Computed values

## MgHgZn2Te4 in I-42m, (101) surface
r²SCAN+rVV10 results
specific surface energy: 0.53 J/m^2

## monoclinic SrAlSiN3 in Cc, #9, (010) facet
r²SCAN results
specific surface energy: 1.49 J/m^2

## cubic In4GeS4 in Pa-3, #205, (210) facet
r²SCAN results
specific surface energy: 0.62 J/m^2

## CeCuIn in P-62m, (10-11) surface
r²SCAN results
specific surface energy: 1.13 J/m^2

## monoclinic Mg3Ni7As4 in C2/m, #12, (001) facet, without spin polarization
r²SCAN results
specific surface energy: 1.13 J/m^2

## Rb2LaNb2O7 in Cmcm, (100) surface
r²SCAN results
specific surface energy: 0.14 J/m^2

## LaNiAs2 in I-4m2, (110) surface, no spin
r²SCAN+rVV10 results
specific surface energy: 0.78 J/m^2

## orthorhombic TaCoNi2 in Amm2, #38, (122) facet
r²SCAN results
specific surface energy: 2.76 J/m^2

## orthorhombic CoAlF5 in Immm, #71, (130) facet
r²SCAN results
specific surface energy: 0.74 J/m^2

## rhombohedral Cu2Cd3P10 in R3m, #160, (10-14) facet
r²SCAN results
remark: may be polar
specific surface energy: 0.71 J/m^2

## monoclinic ZrWO4 in P2/c, #13, (110) facet
r²SCAN results
specific surface energy: 0.20 J/m^2

## rhombohedral MnCo3Si4 in R3, #146, (3-1-21) facet
r²SCAN results
specific surface energy: 2.04 J/m^2

## Mn2VGa in Fm-3m, (100) surface
r²SCAN results
specific surface energy: 1.77 J/m^2

## cubic LiMgAuSn in F-43m, #216, (111) facet
r²SCAN+rVV10 results
specific surface energy: 0.73 J/m^2

## Y2Hf2N3 in R-3m, (01-18) surface
r²SCAN results
specific surface energy: 1.22 J/m^2

## cubic Zr3V3C in Fd-3m, #227, (111) facet
r²SCAN results
specific surface energy: 1.81 J/m^2

## orthorhombic MnFeAl12 in Amm2, #38, (010) facet
r²SCAN results
specific surface energy: 1.28 J/m^2

## PbAl2Sb2O7 in R32, (0001) surface
r²SCAN results
remark: may be polar
specific surface energy: 1.46 J/m^2

## orthorhombic Pr2Ni3Ge5 in Ibam, #72, (021) facet, without spin polarization
r²SCAN results
specific surface energy: 1.15 J/m^2

## tetragonal Pd15Cu4Cd in P4/mmm, #123, (001) facet
r²SCAN results
specific surface energy: 1.46 J/m^2

## orthorhombic SiClF3 in Cmc21, #36, (041) facet
r²SCAN+rVV10 results
specific surface energy: 0.11 J/m^2

## tetragonal Ta2CrB2 in P4/mbm, #127, (310) facet, without spin polarization
GGA-PBEsol results
specific surface energy: 4.03 J/m^2

## antiperovskite Sc3InN in Pm-3m, #221, (100) facet
r²SCAN results
specific surface energy: 1.46 J/m^2

## Mg4Te3Se in P-4m2, (100) surface
r²SCAN results
specific surface energy: 0.40 J/m^2